DFT results

At the r2SCAN+U level, Cl5CuPuRb (space group C2/c) shows a local magnetic moment on Cu of -0.03 μB and a local magnetic moment on Pu of 4.75 μB.
At the r2SCAN+U level, Ba2NiO6Pa (space group Fm-3m) shows a local magnetic moment on Ni of 1.37 μB and a local magnetic moment on O of -0.07 μB.